With DFT-HSE06, we obtain for Tl2PtS2 in Immm a calculated lowest direct bandgap of 0.66 eV. With r2SCANh, we obtain for thortveitite-type Cd2As2O7 in C2/m a calculated lowest direct bandgap of 4.00 eV, a calculated density of 5.38 g cm⁻³ and an energy relative to competing phases of -4 meV atom⁻¹. With DFT-HSE06, we obtain for Cs$_{2}$KScF$_{6}$ in Fm-3m, #225 a calculated lowest direct bandgap of 8.98 eV, a calculated density of 3.88 g cm⁻³ and an energy relative to competing phases of -29 meV atom⁻¹. Calculations on thallium bismuth telluride in R-3m, #166 with HSEsol yield a calculated lowest direct bandgap of 0.57 eV, a calculated density of 8.19 g cm⁻³ and an energy relative to competing phases of -38 meV atom⁻¹. In the lab, TlBiTe2 (R-3m) shows a density of 8.06 g/cm³. With DFT-HSE06, we obtain for AlPO4 in P-3 a calculated lowest direct bandgap of 7.58 eV. Calculations on AgCd(CO3)F in P-6c2 with DFT-r2SCAN yield a calculated lowest direct bandgap of 2.52 eV. Calculations on Ga2HfSe4 in P-3m1 with DFT-HSE06 yield a calculated lowest direct bandgap of 2.02 eV. With HSE06+D3, we obtain for PdAs2O6 in P-31m a calculated lowest direct bandgap of 3.28 eV, a calculated density of 6.32 g cm⁻³ and an energy relative to competing phases of -51 meV atom⁻¹. With HSEsol, we obtain for Cs$_{2}$PdBr$_{2}$Cl$_{3}$ in P4/mmm, #123 a calculated lowest direct bandgap of 1.69 eV, a calculated density of 3.88 g cm⁻³ and an energy relative to competing phases of 7 meV atom⁻¹. With DFT-HSE06, we obtain for K$_{2}$CuAuCl$_{6}$ in C2/m, #12 a calculated lowest direct bandgap of 0.61 eV. Calculations on cesium lead fluoride in R3c, #161 with DFT-HSE06 yield a calculated lowest direct bandgap of 4.79 eV. Calculations on MgSiO$_{2}$(OH)$_{2}$ in Pm, #6 with HSE06+D3 yield a calculated lowest direct bandgap of 7.29 eV, a calculated density of 3.49 g cm⁻³ and an energy relative to competing phases of 109 meV atom⁻¹. When MgSiO2(OH)2 (phase H, Pnnm) is measured, the density is 3.466 g/cm³. With DFT-HSE06, we obtain for Cs$_{2}$SnO$_{2}$F$_{2}$ in I4/mmm, #139 a calculated lowest direct bandgap of 3.47 eV. Calculations on orthorhombic potassium cyanide in Pmmn, #59 with DFT-r2SCAN yield a calculated lowest direct bandgap of 5.92 eV. Calculations on K$_{2}$Ge$_{4}$Se$_{4}$S$_{5}$ in P1, #1 with DFT-HSE06 yield a calculated lowest direct bandgap of 2.54 eV. Calculations on NaFe$_{2}$F$_{6}$ in P2, #3 with r2SCAN+U yield a calculated lowest direct bandgap of 0.74 eV. With DFT-HSE06, we obtain for Ba$_{2}$SF$_{2}$ in P-3m1, #164 a calculated lowest direct bandgap of 4.63 eV, a calculated density of 4.58 g cm⁻³ and an energy relative to competing phases of 17 meV atom⁻¹. Calculations on LiScTiO4 in Imma with r2SCAN+U yield a calculated lowest direct bandgap of 3.13 eV. Calculations on SrCaPb in Pnma, #62 with DFT-HSE06 yield a calculated lowest direct bandgap of 0.62 eV. With DFT-r2SCAN, we obtain for RbCuF$_{4}$ in I4/mcm, #140 a calculated lowest direct bandgap of 2.11 eV. Calculations on Na$_{2}$LiSb in P4/nmm, #129 with r2SCAN+rVV10 yield a calculated lowest direct bandgap of 1.31 eV. With DFT-HSE06, we obtain for KCuTe in P6$_{3}$/mmc, #194 a calculated lowest direct bandgap of 1.74 eV. Calculations on Ca4Pb3Te2I10 in P-3m1 with r2SCAN+rVV10 yield a calculated lowest direct bandgap of 1.61 eV. With HSEsol, we obtain for cadmium thiogallate in P-42m, #111 a calculated lowest direct bandgap of 2.86 eV and a calculated density of 4.08 g cm⁻³. Measurements on CdGa2S4 (I-4) find a smallest direct gap of 3.44 eV (direct, optical absorption). Measurements on CdGa2S4 (defect chalcopyrite, I-4) find a density of 4.03 g/cm³.